Compound  Space group  System  Theory  Remark  Energy of formation [eV]
C2 Hf1 N2 Ti3  P4/mmm  neutral missing nitrogen atom (next to 6 Ti), 32-site supercell, all Δμ = 0 relative to the elemental phases  vdW-DF3-opt2  doubtful: it includes the strain energy of another functional's geometry  2.7